Simulation summary

When the gas-phase reaction Co(CO)2(NO)(PEt3) → Co(CO)2(NO) + PEt3 is calculated with PBE0-D3(BJ), the Co-P bond distance to the departing ligand in the reactant complex is 2.190 Å, the total Mayer-Wiberg bond order to the leaving ligand is 0.39, the compliance-based force constant of the bond that breaks is 141 N/m, the QTAIM charge of the leaving ligand in the reactant is 0.29 e and the vertical bond dissociation energy, electronic energy only is 212 kJ mol⁻¹.
When *MoI₃ → *MoI₂ + *I over Mo(110) is calculated with optB88-vdW//rev-vdW-DF2 (remark: the same calculation in rev-vdW-DF2 missed its lab check; a bond is so stretched that an adsorbate may be little more than its pieces; the barrier may be too low, as DFT didn't follow the whole path), the forward activation barrier from the adsorbed reactant is 0.13 eV.
We ran HSE06-D3(BJ)//r²SCAN+rVV10 on the reaction O-HfCl3* + OH → O-HfCl2(OH)* + Cl (ligand's substitution by a radical; following O-H* + HfCl4 → O-HfCl3* + HCl; the grafted Hf is bonded to one O and one OH of the surface) on α-cristobalite SiO₂(101) with single silanols (one OH per surface Si) at 4.9 per nm² (1.63 nm² surface cell) (remark: not checked against measurements; a lower path may exist; an electron probably moves on adsorption; the saddle may be that of another motion; the surface has already gained unpaired spins) and found that its ΔE‡ (from the adsorbed state) is 0.56 eV and its overall reaction barrier, maximum energy rise from any state to a subsequent state, including product desorption is 0.82 eV.
When a surface Ni atom (bonded to 4 Si, and to Cl of the adsorbate; 0.2 Å above the adsorbate-free surface's top heavy atom) beside intact adsorbed AlCl3 on pristine NiSi(010) in the Pnma setting with b as the smallest lattice parameter (adsorbate coverage of 0.89 per nm²) is calculated with RPBE ΔSCF on r²SCAN+rVV10 geometries (remark: its lab check passed, but had no case like this; the thin slab distorts; the surface is metastable, as it has a lower form), the ΔE_B(Ni 2p3/2) relative to the substrate line is -0.83 eV.
When the aqueous cleavage of the Si-O bond of Si(OH)2-O in the ring Si(OH)2O(Si(OH)2O) (a cluster model of strained SiO2) by H3PO4 (3 extra explicit H2O, [etchant] = 1 M, associative pathway) is calculated with LC-ωPBE-D3(BJ)/SMD//B3LYP-D4 (remark: this method missed its lab check), the Gibbs free energy of the reactant complex relative to the separated reactants at 25 °C is 15.3 kJ mol⁻¹, the relative Gibbs energy of intermediate 1 (adduct, 25 °C, separated reactants = 0) is -1.7 kJ mol⁻¹, the ΔG of TS2 vs. separated reactants (H transfer, 25 °C) is 2.1 kJ mol⁻¹, the relative free energy at 25 °C of the adduct formed as the second intermediate, with the sum of the isolated reactants set to zero is 3.4 kJ mol⁻¹, the G(TS3) − G(separated reactants) at 25 °C for Si–O bond breaking with 3 H transfers is 11.7 kJ mol⁻¹ and the G(product complex) − G(separated reactants) at 25 °C is -66.9 kJ mol⁻¹.
We ran ωB97M-V/SMD//B3LYP-D4 with no outer waters on [TiO(C₆H₄O₂)(OH)₂]2- in aqueous media (distorted square pyramidal, singlet, ligand bound by 2 phenolic O; ligand, in any protonation state: catecholate) and found that its IAO charge on Ti is 1.38 e, its intrinsic atomic orbital charge on the catecholate ligand is -1.37 e, its ⟨q_IAO⟩ of the OH ligands is -0.56 e, its net charge on the oxo O atom from IAO population analysis is -0.88 e and its maximum hydrogen IAO charge is 0.378 e.
We ran LAK on r²SCAN geometries on an O atom (bonded to 3 Ga at 1.85 to 1.98 Å) in a-Ga-Zn-O (cation ratio Ga:Zn = 5:1) (sample 1, generated by quenching, no defect introduced) (remark: such values missed their lab check; a learned potential made the glass; the sign means little, as η is near 1) and found that its C_Q (e²qQ/h) of ¹⁷O is -3.98 MHz.
When gaseous ScF (name: scandium monofluoride) is calculated with binary-encounter-Bethe (BEB) theory on Hartree-Fock orbitals with an ωB97M-V threshold (remark: not checked against measurements; its ionization threshold is unsure; Hartree-Fock's electronic state may differ from DFT's; spin-contaminated), the maximum total EI cross section is 5.18 Å² and the electron energy E_max at peak ionization cross section is 67 eV.
We ran PBEsol on HSE06 geometries on Sc at a substitutional site (Sc_Si) in Si (elemental silicon) (charge 0, spin 1/2, about Cs symmetry, nucleus: Si with 3 Si at 2.32 Å and 1 Sc at 2.67 Å, with the most spin) (remark: sensitive to the k-mesh) and found that its Voronoi atomic spin population ρ is 0.197 electrons.
We ran ωB97M-V//r²SCAN+rVV10 on the etch step CH3Cl(g) → CH3 (on 1 O) + Cl (on 1 Ti) (CH3Cl breaking its C-Cl bond) on pristine anatase TiO₂(101) (1.16 nm² surface cell) (remark: not checked against measurements) and found that its ΔE_ads before reaction (negative if bound) is -0.61 eV and its energy change from the separated reactants to the product is -0.77 eV.
We ran r²SCAN on an O atom (bonded to 1 Ga and 3 Zn; 3.20 Å from the defect) at an O vacancy holding one H (charge -1; as H on metal; the missing O was bonded to 1 In and 2 Zn; nearest metals In at 1.7 Å, Zn at 1.8 Å, Zn at 1.9 Å, Zn at 2.5 Å and Zn at 3.2 Å) in amorphous InGaZnO4 of low density (5.24 g/cm³) (remark: not checked against measurements; a learned potential made the glass; metals trap two of the electrons, and in HSE06 such forms are almost never as stable as charge +1; without the cell's charged background, about 0.2 eV higher per unit of positive charge; with the core hole its sign may differ) and found that its initial-state O 1s core-level shift (CLS) from the mean O binding energy in the defect-free film is 0.07 eV and its initial-state O 1s core-level binding energy shift relative to the same atom in the defect-free structure is -0.17 eV.
When the Si interstitial (Siᵢ) in tetragonal barium metatitanate [P4mm, tetragonal] is calculated with DD-RSH-CAM (remark: the perfect host is probably unstable at 0 K; a lower state may be missing; a charge may not be stable; this method missed its lab check), the (4+/3+) transition level above the valence band is 4.25 eV, the (4+/3+) transition level below the conduction band is 0.10 eV, the (3+/2+) triple donor level above the valence band is 4.35 eV and the (3+/2+) triple donor level below the conduction band is 0.01 eV.
We ran ωB97M-V/SMD//B3LYP-D4 on the aqueous-phase reaction of OH⁻ and N(CH₃)₄⁺ with the silicon cluster model Si(SiH₃)₂(OH)-SiH₃ that breaks the Si–Si bond (3 extra explicit H2O, [preassociated etchant] = 1 M, associative mechanism) (remark: this method missed its lab check) and found that its Gibbs free energy of the reactant complex relative to the separated reactants at 25 °C is -21.9 kJ mol⁻¹, its free energy of the Si–O bond-forming transition state TS1 relative to the isolated reactants at 25 °C is 28.7 kJ mol⁻¹, its relative Gibbs energy of intermediate 1 (adduct, 25 °C, separated reactants = 0) is 1.6 kJ mol⁻¹, its free energy of the Si–Si cleavage transition state TS2 at 25 °C relative to the reactants at infinite separation is 10.6 kJ mol⁻¹, its ΔG of the second intermediate vs. separated reactants (bond broken, new group bound to the center, 25 °C) is -10.0 kJ mol⁻¹ and its relative Gibbs energy of the third transition state (hydrogen transfer, 25 °C, separated reactants = 0) is -6.6 kJ mol⁻¹.
When an O atom (bonded to 1 In and 3 Zn; to 1 In and 2 Zn without the defect; 2.68 Å from the defect) at interstitial H (charge -1; as H on metal; nearest metals Zn at 1.7 Å, In at 1.9 Å, Zn at 2.6 Å, Zn at 2.8 Å and Zn at 3.2 Å) in a-In-Zn-O (cation ratio In:Zn = 1:3) is calculated with LAK on r²SCAN geometries (remark: such values missed their lab check; a learned potential made the glass; usually not the lowest form at this charge), the C_Q (e²qQ/h) of ¹⁷O is -1.74 MHz.
We ran ωB97M-V//ωB97X-D3(BJ) on the gas-phase dissociative electron attachment e⁻ + Ir(Me-amd)(C2H4)2 → Ir(C2H4)2 + Me-amd⁻ (Me-amd: N,N'-dimethylacetamidinato) (remark: not checked against measurements) and found that its thermochemical threshold E_th(0 K) is 1.73 eV.
We ran r²SCAN on r²SCAN+rVV10 geometries on the reaction Si-H + HBr → Si-Br + H2 of one molecule with one Si-H bond in a-SiCN:H with 39 at.% H (modeled as Si₃₆N₂₂C₂₈H₅₄) (attack at Si bearing 1 H and 3 N, leaving H attached to 1 Si, one 1.47 Å bond chosen as representative) (remark: not checked against measurements; the glass is a bond-switching model) and found that its relative energy ΔE of the reactant complex (free gas + empty glass = 0) is -0.26 eV.